DFT results

F2 adsorbed on bare α-quartz SiO2(0001), closed by siloxane bridges (coverage 0.70 per nm², intact) was studied in r2SCAN+rVV10, where its deformation energy of the surface equals 0.00 eV, its deformation energy of the adsorbate equals 0.00 eV, its interaction energy of the deformed adsorbate and surface equals -0.13 eV, its nonlocal dispersion term of the adsorption energy equals -0.08 eV, its zero-point energy change on adsorption equals 0.02 eV and its highest harmonic wavenumber of the adsorbate equals 1035 cm-1.
TiCl₄/α-Al₂O₃(11̄02), hydroxylated (terminal OH: 4.1 nm⁻², bridging OH: 4.1 nm⁻²) (molecular adsorbate, areal density 0.82 nm⁻²) was studied in r2SCAN+rVV10 (remark: a bond of the surface opens), where its deformation energy of the surface equals 2.45 eV, its deformation energy of the adsorbate equals 3.18 eV, its interaction energy of the deformed adsorbate and surface equals -8.22 eV, its nonlocal dispersion term of the adsorption energy equals -0.63 eV, its zero-point energy change on adsorption equals 0.05 eV and its highest harmonic wavenumber of the adsorbate equals 418 cm-1.